First-principles data

DFT-PBEsol run on HfTiSi2 (space group Cmmm) (remark: doubtful: it includes the strain energy of another functional's geometry) finished: formation energy = -0.56 eV atom⁻¹
revPBE run on InGaAlN3 (space group Cm) (remark: doubtful: it includes the strain energy of another functional's geometry) finished: formation energy = -0.54 eV atom⁻¹
PBE+D3(BJ) run on Ge4S5Te3 (space group No. 6) finished: formation energy = -0.18 eV atom⁻¹
DFT (LDA) run on PbZnO2 (space group No. 99) finished: formation energy = -1.32 eV atom⁻¹
PET-MAD-S 1.6+D3(BJ) (machine-learned potential) run on Ga4TeSe2S (space group No. 156) finished: formation energy = -0.63 eV atom⁻¹
DFT-r2SCAN run on In4GaAlP6 (space group No. 8) (remark: doubtful: it includes the strain energy of another functional's geometry) finished: formation energy = -0.45 eV atom⁻¹
SevenNet-l3i5 (machine-learned potential) run on Rb6GaAlO6 (space group Cm) finished: formation energy = -1.73 eV atom⁻¹
DFT-r2SCAN run on HgPbSSe (space group Pmm2) finished: formation energy = -0.31 eV atom⁻¹
MACE-MPA-0 (machine-learned potential) run on SrTi3O6 (space group P4/mmm) finished: formation energy = -2.83 eV atom⁻¹
PET-MAD-S 1.6 (machine-learned potential) run on ZnRuP2 (space group No. 160) finished: formation energy = -0.15 eV atom⁻¹
DFT-PBE run on Tb2NiGa12 (space group No. 125) finished: formation energy = -0.37 eV atom⁻¹
DFT-PBE run on YSc4In3N8 (space group Pm) (remark: doubtful: it includes the strain energy of another functional's geometry) finished: formation energy = -0.99 eV atom⁻¹